- MoP(10-10) (P-6m2)/4H SiC(10-10) interface: r²SCAN+rVV10 (remark: this method failed a lab check: work of separation) separation work 3.14 J/m²
- Y2O3(110) (Ia-3)/GeTe(11-20) (R3m) interface: r²SCAN+rVV10 separation work 0.816 J/m², d_min (film–substrate) 1.84 angstrom, interfacial dipole -1.92 eV
- LaSb(100) (Fm-3m)/SnO2(100) (P42/mnm) interface, lattice match 3: r²SCAN+rVV10 (remark: this method failed a lab check: work of separation) separation work 1.63 J/m²
- CuS2(100) (Pa-3)/InTe(100) (Fm-3m) interface: r²SCAN+rVV10 separation work 0.436 J/m², d_min (film–substrate) 2.76 angstrom, work function difference (CuS2 minus InTe) 0.717 eV
- Ir(110) (Fm-3m)/TiRe(110) (Pm-3m) interface: r²SCAN+rVV10 separation work 5.91 J/m², d_min (film–substrate) 2.48 angstrom, work function difference (Ir minus TiRe) 0.374 eV
- Sr2Ta2O7(010) (Cmcm)/SrNb2O6(010) (P21/c) interface: r²SCAN+rVV10 separation work 0.839 J/m², d_min (film–substrate) 2.23 angstrom, interfacial dipole -1.22 eV
- Nb6C5(021) (C2/m)/YSi2(001) (I41/amd) interface: r²SCAN+rVV10 separation work 2.60 J/m², d_min (film–substrate) 1.90 angstrom, work function difference (Nb6C5 minus YSi2) -1.01 eV
- ZnSe(110) (F-43m)/AlGa3N4(010) (Cm) [wurtzite (11-20)] interface: r²SCAN+rVV10 separation work 0.783 J/m², d_min (film–substrate) 1.96 angstrom, interfacial dipole 0.201 eV
- PbF2(110) (Fm-3m)/Ge(110) (Fd-3m) interface, lattice match 2: r²SCAN+rVV10 separation work 0.882 J/m², d_min (film–substrate) 1.89 angstrom, interfacial dipole -1.34 eV
- LaZn5(0001) (P6/mmm)/ZnF2(101) (P42/mnm) interface: r²SCAN+rVV10 (remark: this method failed a lab check: work of separation) separation work 1.26 J/m²
- LiF(001)–Ir(001) interface: r²SCAN+rVV10 (remark: this method failed a lab check: a work of adhesion's change between two substrates) ideal work of separation (W_sep) 0.440 J/m², work of adhesion W_ad (at most 2γ_metal) 0.442 J/m², wetting angle 151 °
- Pm-3m BaZrO3(110) on Imma SiB3(010): r²SCAN+rVV10 separation work 1.96 J/m², d_min (film–substrate) 1.68 angstrom, interfacial dipole -1.29 eV